Computed values

PET-OMat-S (machine-learned potential) run on trigonal TiCuB (P-3m1) finished: formation energy per atom = -0.46 eV per atom
DFT-HSE06 run on orthorhombic SnSiGe₂ (Pmm2) finished: computed band gap = 0.33 eV
HSE06+D3 run on triclinic InSeCl₇ (P1), under 2 GPa pressure finished: distance from In to its farthest first-shell neighbor = 2.384 Å, volume change = -14.18 %
OFR2 run on monoclinic LiBi₄Ta₃O₁₄ (C2/c) finished: hole effective mass (harmonic mean over directions) = 1.326 m0
SOGGA run on trigonal TlPtBiO₆ (P312), biaxially strained by +1.6% in the (10-10) plane finished: mean atomic volume = 13.4 Å³/atom
DFT-r2SCAN run on tetragonal TiNb₄ (I4/m), under 3 GPa pressure finished: volume change = -1.799 %
BEEF-vdW run on monoclinic NbW₂S₆ (Cm), with the lattice vectors of NbW₂Se₆ finished: average DOS within approximately ±0.2 eV of the Fermi level = 0.279 states/eV per atom
rVV10 run on CO₂-III (Cmce), under 2 GPa pressure finished: hole effective mass (harmonic mean over directions) = 2.375 m0